Calculated properties

r2SCAN meta-GGA gives an In atom (with a share of the trapped electrons; neighbours O at 2.10, 2.15, 2.18, 2.47 and 2.50 Å; nearest metal Zn at 2.94 Å; 4.96 Å from the defect) at interstitial H (charge -1; as a hydroxyl; nearest metals Zn at 2.5 Å, Ga at 2.6 Å, In at 2.7 Å, Zn at 2.8 Å and Ga at 3.0 Å) in reduced-density amorphous InGaZnO₄ (ρ = 5.53 g cm⁻³) (remark: a learned potential made the glass; the structure isn't a minimum in HSE06; metals trap two of the electrons, and in HSE06 such forms are almost never as stable as charge +1; includes a lasting rearrangement of the glass) a change in s-orbital occupation in the atomic sphere relative to the same atom in the defect-free structure of 0.06.